DFT results

1. magnesium gold tin telluride (MgAu2SnTe4) (I-4): SevenNet-l3i5 (machine-learned potential) isotropic shear modulus μ (Hill approximation) 10.60 GPa, VRH Young's modulus 29.43 GPa, elastic tensor component C11 52.09 GPa, elastic tensor component C12 38.86 GPa, elastic tensor component C13 39.32 GPa, elastic tensor component C33 53.54 GPa